| Formula | Symmetry | Case | Method | Remark | E_f [eV] |
|---|---|---|---|---|---|
| ordered MoS1.75Te0.25 | P3m1 | neutral S vacancy (site 6 of 7), 36-atom cell, from the pure elements | rev-vdW-DF2 | doubtful: it includes the strain energy of another functional's geometry | 3.34 |
| LaPtPdAl2 | P4/nmm | neutral Pt vacancy, 30-atom cell, from the pure elements | HSE06 | doubtful: it includes the strain energy of another functional's geometry | 3.53 |